formula	system	functional	shortest nonbonded C···H distance between adsorbate C and surface H [Å]
aniline adsorbed on diamond(111), with one H on each top C atom	associative (non-dissociative) adsorption at 1.14 nm⁻²	r2SCAN+rVV10	2.92